Calculated properties

Pb2SnZr3O9 [P4/mmm, tetragonal] by LAK (remark: doubtful: it includes the strain energy of another functional's geometry) → enthalpy of formation -2.72 eV per atom
K2PbCd2Te4 [C2/m, monoclinic], -1% uniaxial deformation along [100] by hybrid DFT (HSE06) → calculated E_g (direct) 2.142 eV, strain energy E_s 0.497 meV atom⁻¹, uniaxial tensile stress (negative in compression) -0.379 GPa
Ti4RuAu [P4/mmm, tetragonal], +3.6% uniaxial deformation along [001] by DFT (r2SCAN) → density of electronic states g(E) within roughly 0.2 eV on either side of the Fermi level 0.529 states/eV per atom, uniaxial tensile stress (negative in compression) 4.595 GPa
Rh5PtAl6 [Cmmm, orthorhombic] by SevenNet-l3i5 (machine-learned potential) → bulk modulus K 191 GPa
ReW3S7Te [P3m1] by PET-OMat-S (machine-learned potential) (remark: doubtful: it includes the strain energy of another functional's geometry) → enthalpy of formation -0.55 eV per atom
InZr3Bi5 [P6/mmm] by DFT-PBEsol → calculated energy gap 0.00 eV
Sc4PtAg2Ga [R-3m, rhombohedral] by DFT-PBEsol → enthalpy of formation -0.65 eV per atom
Mg2NbSb3 [Cmcm, orthorhombic] by DFT (r2SCAN) → enthalpy of formation -0.13 eV per atom